SCAN+rVV10 gives AgScMg4 (P4/mmm, No. 123) a density of states within about 0.2 eV of the Fermi energy of 0.631 states/eV per atom.
optB88-vdW gives CuAl5 (P-62m) a density of states within about 0.2 eV of the Fermi energy of 0.421 states/eV per atom.
MS2 gives GaNb2AlSb2 (P-4m2, No. 115) a computed VBM–CBM gap of 0.00 eV.
r2SCAN+rVV10 gives CuLi4NI2 (Immm, No. 71) a conduction-band effective mass of 0.40 m_0.